Compound & Symmetry & Method & Result & experiment \\
\hline
rubidium potassium chloride Rb$_{2}$K$_{7}$Cl$_{11}$ & P$\bar{1}$, no. 2 & r2SCAN+rVV10 & mass density 2.19 g/cc; energy above the lowest-energy combination of other phases 29 meV atom⁻¹; cohesion energy 3.19 eV atom⁻¹ & - \\
La$_{5}$S$_{8}$I$_{15}$ & P1, no. 1 & r²SCAN & mass density 3.81 g/cc; energy above the lowest-energy combination of other phases 21 meV atom⁻¹; cohesion energy 3.47 eV atom⁻¹ & - \\
V$_{4}$BeGeC$_{2}$ & P$\bar{6}$m2, no. 187 & r²SCAN & mass density 5.75 g/cc; energy above the lowest-energy combination of other phases 111 meV atom⁻¹; cohesion energy 5.60 eV atom⁻¹; electronic DOS g(E$_{F}$) 0.72 per eV per atom & - \\
thallium copper tungsten oxide TlCuW$_{2}$O$_{8}$ & P2, no. 3 & r²SCAN & mass density 8.72 g/cc; cohesion energy 5.47 eV atom⁻¹ & - \\
Na$_{4}$EuSi$_{2}$Te$_{6}$ & C2, no. 5 & GGA-PBE & mass density 4.23 g/cc; energy above the lowest-energy combination of other phases -4 meV atom⁻¹; cohesion energy 3.08 eV atom⁻¹ & Na4EuSi2Te6 (phase not stated): density 4.355 g/cm³ (X-ray density) \\
sodium copper zinc arsenide Na$_{3}$CuZn$_{2}$As$_{3}$ & P$\bar{6}$2m, no. 189 & r2SCAN+rVV10 & mass density 4.24 g/cc; energy above the lowest-energy combination of other phases 69 meV atom⁻¹; cohesion energy 2.63 eV atom⁻¹; electronic DOS g(E$_{F}$) 0.32 per eV per atom & - \\
lithium gold iodide LiAu$_{2}$I$_{3}$ & C2/m, no. 12 & r2SCAN+rVV10 & mass density 6.61 g/cc; energy above the lowest-energy combination of other phases 49 meV atom⁻¹; cohesion energy 2.71 eV atom⁻¹ & - \\
Ba5Pt2Bi & I4/mcm & r²SCAN & mass density 7.13 g/cc; cohesion energy 3.83 eV atom⁻¹; electronic DOS g(E$_{F}$) 0.95 per eV per atom & - \\
cesium strontium vanadium oxide Cs$_{2}$SrV$_{4}$O$_{12}$ & P4/mmm, no. 123 & GGA-PBE & mass density 3.41 g/cc; energy above the lowest-energy combination of other phases -16 meV atom⁻¹; cohesion energy 5.79 eV atom⁻¹ & - \\
calcium zinc antimonide Ca$_{2}$ZnSb$_{2}$ & Ibam, no. 72 & GGA-PBE & mass density 4.50 g/cc; energy above the lowest-energy combination of other phases 17 meV atom⁻¹; cohesion energy 2.85 eV atom⁻¹; electronic DOS g(E$_{F}$) 0.077 per eV per atom & - \\
orthorhombic yttrium manganite & - & r²SCAN & mass density 5.64 g/cc; cohesion energy 6.20 eV atom⁻¹ & YMnO3 (hexagonal, P63cm): density 5.14 g/cm³ (single crystal) \\
AgXeF4 & Pmna & r²SCAN & mass density 4.82 g/cc; energy above the lowest-energy combination of other phases 26 meV atom⁻¹; cohesion energy 2.00 eV atom⁻¹ & - \\
LuAgTe2 & P-3m1 & r2SCAN+rVV10 & mass density 8.14 g/cc; energy above the lowest-energy combination of other phases 9 meV atom⁻¹; cohesion energy 4.18 eV atom⁻¹ & LuAgTe2 (trigonal, CuScS2 type, P3m1): density 8.06 g/cm³ (X-ray) \\
intermetallic Sc$_{2}$MgGa$_{2}$ & P4/mbm, no. 127 & r²SCAN & mass density 4.24 g/cc; energy above the lowest-energy combination of other phases -13 meV atom⁻¹; cohesion energy 3.66 eV atom⁻¹; electronic DOS g(E$_{F}$) 0.63 per eV per atom & - \\
NiAs-type nickel(II) telluride & P6$_{3}$/mmc, no. 194 & GGA-PBEsol & mass density 8.75 g/cc; electronic DOS g(E$_{F}$) 0.65 per eV per atom & density 8.5 g/cm³ (NiAs type, X-ray density, X-ray powder diffraction) \\
intermetallic TaOs$_{6}$Ir$_{3}$ & P2$_{1}$/m, no. 11 & GGA-PBE & mass density 21.58 g/cc; energy above the lowest-energy combination of other phases 47 meV atom⁻¹; cohesion energy 8.29 eV atom⁻¹; electronic DOS g(E$_{F}$) 0.56 per eV per atom & - \\